| Compound | Space group | Case | Functional | Remark | a_iso(¹¹B) [MHz] | ¹¹B anisotropic hyperfine constant b (A∥ = a + 2b) [MHz] |
|---|---|---|---|---|---|---|
| h-BN | P63/mmc | Si on B's site next to a vacancy of B, at the measured lattice, charge -3, spin 1/2, about C1 symmetry, nucleus: B with 3 N at 1.42 to 1.47 Å, 3.23 Å from the atom with the most spin | r²SCAN on HSE06 geometries | in a test radical the isotropic part was over 25% off the all-electron value | -0.52 | 0.93 |